DFT results

prereactive complex in the gas-phase abstraction reaction of H atoms with Ga(C2H5)3 forming Ga(C2H4)(C2H5)2 and H2, spin-1/2 state by PW6B95-D3(BJ)//ωB97X-D3(BJ) (remark: not checked against measurements) → H_rel (298 K, separated reactants as zero) -79.5 kJ/mol
reactant complex of the gas-phase reaction Ru(chd)(CO)2 + SiH(OSiH3)3 → RuH(Si(OSiH3)3)(chd)(CO)2, singlet; second reactant: a molecular model of a hydride; surface modeled: silica; chd: 1,3-cyclohexadiene by r2SCAN-D4//ωB97X-D3(BJ) (remark: not checked against measurements) → H_rel (298 K, separated reactants as zero) -58.8 kJ/mol